DFT results

| Crystal | Space group | System | Functional | Remark | Result |
|---|---|---|---|---|---|
| trigonal Hg₃HfTe₂F₆ | P-3m1 | - | r²SCAN+rVV10 | - | frequency of the lowest Γ-point optical mode -49 cm⁻¹; highest zone-centre vibrational frequency including the LO shift 596 cm⁻¹ |
| triclinic LiBr₃·2H₂O | P1 | - | r²SCAN+rVV10 | - | crystal density 2.95 g/cc; E_coh 3.10 eV/atom |
| cubic ScTaOs₂ | Fm-3m | - | DFT (r2SCAN) | - | minimum over directions of the r2SCAN phonon-limited resistivity ρ at 300 K 5.38 uOhm cm; maximum-to-minimum directional resistivity ratio from the r²SCAN functional 1; Ziman resistivity ρe-ph at T = 77 K (r²SCAN) 0.74 uOhm cm; phonon-limited (1/ρ)(dρ/dT) at T = 300 K from r2SCAN 0.371 % per K; Drude momentum relaxation time at T = 300 K calculated with r²SCAN 110.2 fs; plasma energy ħω_p (r2SCAN) 2.87 eV |
| monoclinic NaAgSc₂S₄ | C2/m | - | r²SCAN, of the electrons alone | - | n 2.580; n_max − n_min 0.226 |
| tetragonal RbPd₅TlTe₂ | P4/mmm | - | DFT (r2SCAN) | - | net spin moment 0.0 μ_B/atom |
| Na3VS4 | P-43n | - | r²SCAN+rVV10 | - | net spin moment 0.0 μ_B/atom |
| trigonal Cu₂ZrCl₆ | P-3 | - | the Bethe-Salpeter equation (on r²SCAN's bands) | - | BSE binding energy of the lowest singlet exciton 0.842 eV; energy separation from S1 to the first bright excitonic state 0.000 meV; total oscillator strength of the lowest bright exciton 0.89 per nm³; singlet–triplet exchange splitting of the lowest exciton 39.9 meV |
| trigonal Rb₂LiNiH₆ | P-3m1 | - | DFT (r2SCAN) | - | net spin moment 0.1 μ_B/atom |
| Cd3Si6P8 | P4332 | - | r²SCAN+rVV10 | without LO-TO splitting | highest Γ-point phonon frequency 525 cm⁻¹ |
| orthorhombic AlSiP₃ | Pnma | - | DFT (r2SCAN) | - | electron density-of-states effective mass 0.50 m₀; lightest principal electron mass 0.22 m₀; largest principal value of the conduction-band effective mass tensor 0.41 m₀; vertical energy gap from the conduction band edge to the next band up 0.00 eV; hole density-of-states effective mass 1.05 m₀; mh* along the lightest direction 0.32 m₀ |
| Au2InPb3 | P-4m2 | - | isotropic Eliashberg theory in r²SCAN | - | superconducting critical temperature Tc (isotropic Migdal–Eliashberg, r2SCAN) 2.4 K |
| rhombohedral KCd₄SbP₂ | R-3m | - | r²SCAN+rVV10 | - | crystal density 5.35 g/cc; formation energy ΔEcp relative to the most competing phases 4 meV atom⁻¹; E_coh 2.29 eV/atom |
| trigonal KPt₆B₄ | P-3m1 | - | DFT (r2SCAN) | - | photon-energy span of the hyperbolic band 0.00 eV; chroma C* 6; L* value 74; CIELAB a* 0.00; CIELAB b* 6; smallest principal value of ħω_p 3.93 eV |
| orthorhombic Mg₃Ni₂AuH₃ | Pmmm | - | DFT (r2SCAN) | - | thermal pressure coefficient at 300 K (r2SCAN) 5.26 MPa/K |
| monoclinic SnI₂O₆F₂ | P2₁ | - | crystal optics for second-harmonic generation (r²SCAN's bands, shifted to HSE06's gap) | - | minimum phase-matchable second-harmonic wavelength λSH 254 nm; Δn at 800 nm 0.248; birefringent walk-off at the best phase-matching orientation for a 800 nm pump 5.4 degrees |
| tetragonal Hf₂SiAsTe₂ | P-4m2 | - | DFT (r2SCAN) | - | line resistivity at 8 nm linewidth and 300 K (square cross-section, r2SCAN) 25.2 uOhm cm |
| hexagonal InGaO3 | P63/mmc | - | r²SCAN+rVV10 | - | crystal density 6.76 g/cc; formation energy ΔEcp relative to the most competing phases -5 meV atom⁻¹; E_coh 4.88 eV/atom |
| monoclinic RbAuI₃ | C2/m | - | r²SCAN+rVV10 | - | formation enthalpy -0.8 eV/atom |
| cubic Nb₆PtCd | Pm-3 | - | derived from r²SCAN and from Eliashberg theory (on PBEsol's linear response) | - | thermodynamic critical field Hc at 0 K 372 mT |
| Li3Pd2Bi2 | R3m | - | DFT (PBEsol) | - | mean atomic volume 18 Å³/atom |
| KAgMg2F6 | P4/mmm | - | hybrid DFT (HSE06) | - | calculated energy band gap 5.3 eV |
| Pt4CuGaGe | P4/mmm | - | DFT (r2SCAN) | - | net spin moment 0.0 μ_B/atom |
| Mg5Ga2Pb | I4/mcm | - | PBEsol, quasi-harmonic to first order | - | mean linear thermal expansivity at 300 K calculated with the PBEsol functional 20.4 ×10⁻⁶ K⁻¹; average Grüneisen parameter at 300 K (PBEsol) 1.33; PBEsol thermal pressure coefficient at 300 K 2.44 MPa/K |
| LuSCl | Pmmn | - | r²SCAN+D4 | - | calculated energy band gap 3.2 eV |
| tetragonal Hf₃Te₂ | I4/mmm | - | isotropic Eliashberg theory in PBEsol | - | superconducting critical temperature Tc from the isotropic Eliashberg equations 0.1 K |
| hexagonal Li₂ZnSi | P6₃/mmc | - | r²SCAN+rVV10 | - | calculated energy band gap 0.0 eV |
| Ca4PBr5 | C2/m | - | r²SCAN+rVV10 | - | formation enthalpy -2.1 eV/atom |
| hexagonal YCo₃Ge₂ | P6/mmm | - | PBE, from the Fermi surface | - | direction-averaged plasma frequency 3.85 eV |
| trigonal K₃Ta₃V₂O₁₄ | P31m | - | a switching path (energies and Berry phases in r²SCAN) | - | theoretical polarization switching field 15.8 MV/cm |
| Na2O | P42/mnm | gap: G0W0 | the Bethe-Salpeter equation (on r²SCAN's bands, from G0W0's gap) | - | calculated optical gap (first bright exciton, based on the G₀W₀ band gap) 2.57 eV |
| orthorhombic AgBiSeS | Pmn2₁ | - | hybrid DFT (HSE06) | - | calculated Eg (direct) 1.18 eV |
| rhombohedral GaSeBr | R3m | - | HSE06+D3 | - | net spin moment 0.0 μ_B/atom |